Computed values

a Ge dangling bond (backed by three O) with P in place of the Ge near the interface of GeO2 on Ge(001), 3.6 Å into the amorphous GeO2 from interface 2 / r2SCAN (remark: one site in one model; one charge is only metastable; the same calculation in HSE06 missed its lab check) / +1/0 trap level above the germanium valence band edge: -0.91 eV